{"formula": "orthorhombic Fe2CoNi3", "sg": "Cmmm", "case": "neutral Co vacancy defect, 36-atom supercell", "xc": "HSE03", "N(E) within ~0.4 eV of EF [states/eV per atom]": 0.337, "spin polarisation near the Fermi level [%]": -30.88, "net μ_spin per cell [μ_B]": 59.71, "largest atomic spin magnetic moment [μ_B]": 3.367}
{"formula": "orthorhombic MnAl6", "sg": "Cmcm", "case": "Cr atom occupying a Mn lattice site, 1 out of 4", "xc": "HSE06", "N(E) within ~0.4 eV of EF [states/eV per atom]": 0.227}
{"formula": "Ti5Se4", "sg": "I4/m", "case": "C substituting for Se, 1 in 12", "xc": "r2SCAN", "N(E) within ~0.4 eV of EF [states/eV per atom]": 0.765}
{"formula": "rhombohedral ordered InTe0.5Se0.5", "sg": "R-3m", "case": "neutral Se-on-Te antisite, 28-atom supercell", "xc": "LDA", "N(E) within ~0.4 eV of EF [states/eV per atom]": 0.486}